Calculated properties

When Ba2ScTaS6 (R-3m) is calculated with HSE06, the calculated smallest direct gap is 0.89 eV, the calculated SOC-corrected band gap is 0.88 eV and the calculated smallest direct gap including spin–orbit coupling (SOC) is 0.88 eV.